| Formula | Space group | Case | Theory | Result |
|---|---|---|---|---|
| orthorhombic AuNaSe | Pmma | - | r2SCAN | mass per unit volume 6.36 g cm⁻³; E<sub>compound</sub> − E<sub>competing</sub> phases 28 meV/atom; cohesive energy per atom 3.05 eV per atom |
| rhombohedral TiGe<sub>2</sub>O<sub>6</sub> | R3 | NM calculation | r2SCAN+rVV10 | mass per unit volume 5.16 g cm⁻³; cohesive energy per atom 5.61 eV per atom |
| trigonal Ta<sub>2</sub>TiC<sub>2</sub> | P-3m1 | - | r2SCAN | mass per unit volume 11.56 g cm⁻³; cohesive energy per atom 7.90 eV per atom; N(E<sub>F</sub>) 0.396 per eV per atom |
| trigonal IrLaI | P-3m1 | - | PBE | mass per unit volume 7.25 g cm⁻³; E<sub>compound</sub> − E<sub>competing</sub> phases -43 meV/atom; cohesive energy per atom 5.44 eV per atom; N(E<sub>F</sub>) 0.25 per eV per atom |